gaseous [Ag(Me-amd)]2, Me-amd: N,N'-dimethylacetamidinato / PBE0-D3(BJ) / Ag-L bond length (L bound through N): 2.092 Å / partial charge on the central Ag from IAO population analysis: 0.51 e / Bader charge of the central Ag atom: 0.47 e / intramolecular distance between the two central atoms: 2.671 Å
gaseous [Ag(NEtMe)]2 / PBE0-D3(BJ) / Ag-L bond length (L bound through N): 2.254 Å / partial charge on the central Ag from IAO population analysis: 0.54 e / Bader charge of the central Ag atom: 0.46 e / intramolecular distance between the two central atoms: 2.698 Å